{"compound": "(110)-oriented B1 barium monoxide surface", "system": "5.9 Å film", "method": "GGA-PBE", "remark": "doubtful: it includes the strain energy of another functional's geometry", "surface energy σ [J/m^2]": 0.94}
{"compound": "LiAuAsCl", "space_group": "Pmmn", "system": "(010) surface, 11.9 Å film", "method": "r²SCAN+SOC", "remark": "doubtful: it includes the strain energy of another functional's geometry", "surface energy σ [J/m^2]": 0.49}
{"compound": "(110)-oriented L21 CrCo₂Al surface", "system": "4.0 Å film", "method": "GGA-PBEsol", "surface energy σ [J/m^2]": 2.40}
{"compound": "(112̄0)-oriented SnZnSeTe surface", "space_group": "No. 160", "system": "6.1 Å film", "method": "GGA-PBEsol", "surface energy σ [J/m^2]": 0.38}
{"compound": "(112̄0)-oriented ordered In₀.₅Al₀.₅As₀.₅Sb₀.₅ surface", "space_group": "No. 160", "system": "6.5 Å film", "method": "GGA-PBE", "surface energy σ [J/m^2]": 0.41}
{"compound": "(112̄0)-oriented ordered Ga₀.₂Al₀.₈As surface", "space_group": "No. 160", "system": "8.1 Å film", "method": "MACE-MPA-0 (machine-learned potential)", "surface energy σ [J/m^2]": 0.63}
{"compound": "(001)-oriented Cu₄TiS₄ surface", "space_group": "No. 121", "system": "10.5 Å film", "method": "MACE-MPA-0 (machine-learned potential)", "surface energy σ [J/m^2]": 0.29}
{"compound": "(110)-oriented NiW surface", "space_group": "No. 123", "system": "11.2 Å film", "method": "r²SCAN", "surface energy σ [J/m^2]": 2.98}
{"compound": "HfTiN2", "space_group": "P4/mmm", "system": "(110) surface, 4.4 Å film", "method": "GGA-PBE", "remark": "doubtful: it includes the strain energy of another functional's geometry", "surface energy σ [J/m^2]": 1.39}
{"compound": "(101̄0)-oriented YAuSn surface", "space_group": "No. 186", "system": "8.2 Å film", "method": "MACE-MPA-0 (machine-learned potential)", "surface energy σ [J/m^2]": 1.07}
{"compound": "(100)-oriented Pb₃S₂Se surface", "space_group": "No. 12", "system": "12.9 Å film", "method": "GGA-PBEsol", "remark": "doubtful: it includes the strain energy of another functional's geometry", "surface energy σ [J/m^2]": 0.48}
{"compound": "(010)-oriented TiMoSi₂ surface", "space_group": "No. 11", "system": "6.0 Å film", "method": "GGA-PBE", "remark": "doubtful: it includes the strain energy of another functional's geometry", "surface energy σ [J/m^2]": 2.05}